Ba2Cu4Th3S10 in No. 42 by DFT (r2SCAN) => volume 21.8 Å³ per atom
AsS2BrF6 in No. 1 by hybrid DFT (HSE06) => calculated lowest direct bandgap 2.40 eV
Pa2InGe2 in P4/mbm, no spin by DFT (r2SCAN) => calculated density 10.74 g/cm³, cohesive energy of the solid 4.92 eV atom⁻¹, density of states at the Fermi energy 1.34 per eV per atom
InTaS3I in No. 3, NM calculation by r2SCAN+rVV10 => ΔE_f -0.84 eV atom⁻¹
ZrPd3 in No. 166 by DFT (r2SCAN) => net spin moment 0.00 μ_B/atom
MnPtO4 in No. 109 by DFT (r2SCAN) => volume 10.0 Å³ per atom
GaMoO3 in C2/m by r2SCAN+U => net spin moment 0.00 μ_B/atom
NaGd5S8 in No. 82 by DFT (PBE) => volume 21.4 Å³ per atom
CrSiO3 in Pnma by r2SCANh => band gap calculated with the r2SCANh hybrid functional 3.80 eV, offset of the lowest direct bandgap above the fundamental bandgap with the r2SCANh hybrid functional 0.04 eV
NASICON FeTi4(PO4)6 by r2SCAN+U => calculated density 3.08 g/cm³, energy above the convex hull of competing phases -6 meV atom⁻¹
Mg2MnH7 in Fmm2 by DFT (PBE) => calculated VBM–CBM gap 1.80 eV
GdBe2B4O8(BO3) in No. 33 by DFT (r2SCAN) (remark: the magnetic order is undecided) => largest local moment 6.88 μ_B, magnetic polarization J 0.44 T